Calculated properties

[SCAN+rVV10] wurtzite-derived Mg2PN3, ε_[001] = +0.5%, uniaxial: E(ε) − E(0) = 0.094 meV/atom, applied uniaxial stress (σ > 0 for tension) = 0.781 GPa
[GGA-PBEsol] wurtzite gallium(III) phosphide, -0.75% (11-20) biaxial strain: E(ε) − E(0) = 1.562 meV/atom, avg. in-plane stress (+ = tension) = -1.416 GPa
[vdW-DF-cx] YAgSSe [Cmm2], +2.25% uniaxial strain along [010]: E(ε) − E(0) = 3.078 meV/atom, applied uniaxial stress (σ > 0 for tension) = 1.967 GPa
[MS0] InGaAl2N4 [I-4], -1.5% (001) biaxial strain: E(ε) − E(0) = 5.268 meV/atom, avg. in-plane stress (+ = tension) = -4.404 GPa
[rSCAN] wurtzite SiGe [P63mc], +3.6% shear strain between [11-20] and [0001]: E(ε) − E(0) = 4.354 meV/atom, shear stress = 1.812 GPa
[r²SCAN] aluminium thiophosphate [I-4], +1% (001) biaxial strain: E(ε) − E(0) = 0.259 meV/atom, avg. in-plane stress (+ = tension) = 0.234 GPa
[PET-OMAD-S (machine-learned potential)] AgAl4 [R-3m], ε_[11-20] = +1%, uniaxial: E(ε) − E(0) = 0.416 meV/atom, applied uniaxial stress (σ > 0 for tension) = 0.817 GPa
[LDA] In2Ga2AsP2Sb [P2], +2% (100) biaxial strain: E(ε) − E(0) = 5.905 meV/atom, avg. in-plane stress (+ = tension) = 1.848 GPa
[PET-OMAD-S+D3(BJ) (machine-learned potential)] Cs2RbRhCl6 [Fm-3m], applied [110]–[001] shear of +1.5%: E(ε) − E(0) = 0.073 meV/atom, shear stress = 0.058 GPa
[r²SCAN] MgCdPt2In2 [P-4m2], -1% (001) biaxial strain (remark: doubtful): E(ε) − E(0) = 1.577 meV/atom
[r²SCAN] Ag2HgSnS2Se2 [Fmm2], -1.2% (001) biaxial strain: E(ε) − E(0) = 1.011 meV/atom, avg. in-plane stress (+ = tension) = -0.518 GPa
[PET-OMat-S (machine-learned potential)] FePdPt2 [P4/mmm], +1.5% [110] uniaxial strain, lateral dimensions fixed: E(ε) − E(0) = 3.134 meV/atom, applied uniaxial stress (σ > 0 for tension) = 4.405 GPa
[GGA-PBEsol] InGa4AlSb6 [P3m1], -4.5% uniaxial strain along [11-20], other dimensions held: E(ε) − E(0) = 18.06 meV/atom, applied uniaxial stress (σ > 0 for tension) = -4.575 GPa
[GGA-PBEsol] Ba5P4 [Cmce], biaxially strained by +3% in the (001) plane, cell otherwise fixed: E(ε) − E(0) = 15.35 meV/atom, avg. in-plane stress (+ = tension) = 2.464 GPa
[vdW-DF3-opt2] Si3Ge2Sn [I-4m2], ε_[001] = -1.2%, uniaxial: E(ε) − E(0) = 0.957 meV/atom, applied uniaxial stress (σ > 0 for tension) = -1.060 GPa
[GGA-PBEsol] KRb3Ag4Se4 [I4mm], applied [001]–[110] shear of +5.4%: E(ε) − E(0) = 2.555 meV/atom, shear stress = 0.567 GPa
[LDA] SrAl2Te4 [P4/nbm], -3% (110) biaxial strain: E(ε) − E(0) = 14.69 meV/atom, avg. in-plane stress (+ = tension) = -2.514 GPa
[LDA] CsRbCaCl4 [I4mm], -2.4% biaxial strain in the (001) plane: E(ε) − E(0) = 7.705 meV/atom, avg. in-plane stress (+ = tension) = -1.757 GPa
[PET-OMAD-S (machine-learned potential)] rocksalt indium(III) nitride [Fm-3m], -0.8% (110) biaxial strain: E(ε) − E(0) = 1.867 meV/atom, avg. in-plane stress (+ = tension) = -2.955 GPa
[MACE-MPA-0 (machine-learned potential)] CrB-type nickel monoboride, applied [010]–[100] shear of +3%: E(ε) − E(0) = 2.760 meV/atom, shear stress = 3.707 GPa
[HSE] NbCo2Zn [Fm-3m], biaxially strained by +2.4% in the (001) plane, cell otherwise fixed (remark: doubtful): E(ε) − E(0) = 15.61 meV/atom, avg. in-plane stress (+ = tension) = 7.134 GPa
[r²SCAN+rVV10] ordered Ga0.875Al0.125S [P3m1], ε_[11-20] = -0.5%, uniaxial: E(ε) − E(0) = 0.194 meV/atom, applied uniaxial stress (σ > 0 for tension) = -0.576 GPa
[GGA-PBEsol] wolframite-type InVO4 [P2/c], +3% biaxial strain in the (001) plane, other dimensions held: E(ε) − E(0) = 21.35 meV/atom, avg. in-plane stress (+ = tension) = 9.462 GPa
[GFN1-xTB (tight binding)] B3N2As [I-4m2], ε_[001] = -3.6%, uniaxial: E(ε) − E(0) = 14.42 meV/atom, applied uniaxial stress (σ > 0 for tension) = -15.29 GPa